Simulation summary

Formula	Symmetry	Theory	net magnetization [μB per atom]
NaCl-type caesium fluoride	-	PBE0	0.0
thallium magnesium trichloride	Cmcm, orthorhombic	r²SCAN+rVV10	0.0
Ir3Y5	P6_3/mcm, hexagonal	r2SCAN meta-GGA	0.0
Mn3Li2Te4	C2/m, monoclinic	r²SCAN+rVV10	0.0
sodium metaborate	R-3c, rhombohedral	r2SCAN meta-GGA	0.0
PuPt3	Pm-3m	r2SCAN meta-GGA	1.1
AcSrAsTe	P4/nmm, tetragonal	r²SCAN+rVV10	0.0
caesium tetrafluoroargentate(III)	I4/mcm, tetragonal	r2SCAN meta-GGA	0.0